Calculated properties

Crystal; System; Functional; Remark; q_Bader(Hf) with the core hole (hole charge included) [e]; Local spin moment of Hf in the presence of the core hole [μB]
hydroxyl-covered monoclinic HfO2(-111) with OH densities of 2.3 nm⁻² (terminal) and 2.3 nm⁻² (bridging); "surface Hf atom (bonded to 6 O, and to N of the adsorbate; 1.5 Å below the adsorbate-free surface's top heavy atom; one of 2 alike) beside the adsorbed product of the step O-Hf(NEtMe)3* + O → O-Hf(NEtMe)2(NMeCHMe)* + OH (earlier: Hf(NEtMe)4 binds at O-H and loses NEtMe as HNEtMe), areal coverage of 0.76 per square nanometer"; r2SCAN on r2SCAN+rVV10 geometries; "the product may have lower forms; less sure, as electrons probably drifted into a level that the hole pulls down"; 2.62; 0.37